compound & space group & case & theory & remark & surface formation energy [J/m²] \\
\hline
gold antimonide (AuSb) & P6$_{3}$/mmc & (10-11) surface & r2SCAN+rVV10 & - & 0.64 \\
LiDy$_{2}$Ir$_{2}$ intermetallic & Immm & (100) surface & DFT (r2SCAN) & - & 1.39 \\
ScPt$_{7}$ intermetallic & Fm-3m & (111) surface & DFT (r2SCAN) & - & 1.65 \\
Sc3Te & Cmcm & (041) surface & DFT (PBEsol) & - & 1.16 \\
(110)-oriented Ge$_{4}$SiSe$_{6}$ surface & Cc & - & r2SCAN+rVV10 & - & 0.31 \\
rubidium lead telluride (Rb$_{2}$Pb$_{2}$Te$_{3}$) & I2$_{1}$3 & (211) surface & r2SCAN+rVV10 & perhaps lowered by a distortion & 0.31 \\
Sc5Pt3 & P63/mcm & (10-12) surface & DFT (r2SCAN) & - & 1.18 \\